Computed values

ferroelectric Pca2_1 Hf0.5Zr0.5O2(001) film sandwiched between Mo(110) electrodes under short-circuit conditions, 8-cation-layer ordered-alloy film, bcc-Mo electrodes strained to the film lattice, monodomain, sharp interfaces, P relative to cubic fluorite, topmost cation layer fully substituted with Sc, 1/2 O vacancies at the top interface per cation in that layer, P pointing toward the top electrode
functional: TASK on r2SCAN+rVV10 geometries
remark: the same calculation in HSE06 missed its lab check; the film became distorted at an interface
electron SBH at the interface on the tail side of the polarization vector: 1.78 eV
n-type Schottky barrier with polarisation pointing towards the interface: 1.02 eV
depth of the valence-band maximum below the electrode Fermi level (P away from the interface): 3.54 eV
hole SBH at the interface on the head side of the polarization vector: 4.31 eV

HfO2 (Pca21), Si on Hf's site next to interstitial O, charge -1, spin 1/2, about C1 symmetry, nucleus: Hf with 8 O at 2.08 to 2.36 Å, 2.13 Å from the atom with the most spin
functional: DD-PBE0 on HSE06 geometries
remark: this charge is never the stable one; the electron may be partly the host's own
N↑ − N↓ in the atom's Voronoi cell: -0.011 electrons

InGaZnO4 (P2/m, No. 10), pair made of Li substituting for Zn and Sn substituting for In (LiZn–SnIn), cations ordered, In site, first shell of 6 O with mean distance 2.19 Å, m_tot = 1 μB at q = +1 and 0 μB at q = 0, metastable (not lowest-energy) state at q = +1
functional: DD-r2SCAN + one-dimensional multiphonon theory with HSE06 coupling
remark: the pair isn't bound at some charges; other routes probably dominate; such values missed their lab check badly, and real capture can be far faster
direct nonradiative multiphonon electron capture cross section at T = 300 K, initial charge state +1: 7.9e-24 cm²

amorphous In-Ga-Zn oxide (In:Ga:Zn = 10:1:1), In atom (bonded to 6 O; 3.28 Å from the defect) at an O vacancy holding one H (charge -1; as H on metal; the missing O was bonded to 4 In; nearest metals In at 2.0 Å, In at 2.0 Å, In at 2.5 Å, In at 2.5 Å and Zn at 3.4 Å)
functional: LAK on r2SCAN geometries
remark: such values missed their lab check, which had only other elements; a learned potential made the glass; it may ionize in a larger cell; metals trap two of the electrons, and in HSE06 such forms are almost never as stable as charge +1
C_Q (e²qQ/h) of ¹¹⁵In: 178 MHz

Cu (Fm-3m, No. 225), randomly placed Ag atoms on Cu sites, defect-to-lattice-site ratio 25.0:100
functional: PBEsol
density of states at the Fermi level: 0.30 states/(eV atom)

monoclinic ZrO2(-111), hydroxylated with 2.3 nm⁻² terminal OH, 2.3 nm⁻² bridging OH and 2.3 nm⁻² H2O, reaction O-H* + Ti(NMe2)4 → O-Ti(NMe2)3* + HNMe2 (first ligand exchange), periodic surface cell, 1.33 nm²
functional: r2SCAN+rVV10
formed Ti-O bond length in the final state (FS): 1.92 angstrom

beta-Si3N4, pair made of Hf substituting for Si and O in an interstitial position (Hf(Si)–O(i)), charge -1, spin 1/2, about C1 symmetry, nucleus: N with 3 Si at 1.71 to 1.72 Å, 4.31 Å from the atom with the most spin
functional: HSE06
remark: this charge is never the stable one
isotropic part of the nitrogen-14 hyperfine tensor: 2.10 MHz
axial part b of the ¹⁴N hyperfine interaction (A∥ = a_iso + 2b): 0.97 MHz
¹⁴N NQCC: -2.32 MHz
electric field gradient asymmetry parameter: 0.17
N↑ − N↓ in the atom's Voronoi cell: 0.015 electrons
PAW-sphere s spin population of the atom: 0.001 electrons

Pd2Si (P-62m), B trapped at a vacancy of Si, the lowest of the inequivalent Si sites, B next to 9 Pd, including the vacancy's formation, B taken from α-rhombohedral B, removed Si referred to the pure element
functional: RPBE on rescaled r2SCAN geometries
remark: not checked against measurements
solution energy without ZPE correction: 1.74 eV